| Compound | Symmetry | Case | Method | Wire-grid extinction ratio at 193 nm [dB] | Wire-grid transmittance at 193 nm [%] |
|---|---|---|---|---|---|
| monoclinic Nd2WO6 | C2/c | - | Meep, on r2SCAN+U with the gap of HSE06 | 24.4 | 32 |
| monoclinic ZnIn4SnN6 | P21 | - | Meep, on r2SCAN+rVV10 with the gap of HSE06 | 48.5 | 28 |
| CaRe4B4 | P42/n | gap: HSE06, wavelength: 193, period: 100, width: 30, height: 150 | Meep, on r2SCAN | 24.1 | 30 |
| trigonal Bi5Pd2Ge3Sb5O30 | P312 | - | Meep, on r2SCAN+rVV10 with the gap of HSE06 | 50.2 | 27 |
| Sb3O3(BO3) | P21 | - | Meep, on r2SCAN+rVV10 with the gap of HSE06 | 32.6 | 28 |
| tetragonal BiCu2O4 | I41/a | - | Meep, on r2SCAN+U with the gap of HSE06 | 46.7 | 27 |
| NiIr2S4 | Fd-3m | - | Meep, on r2SCAN | 31.9 | 26 |
| orthorhombic Ba3Ga2N4 | Pnna | - | Meep, on r2SCAN with the gap of HSE06 | 27.9 | 27 |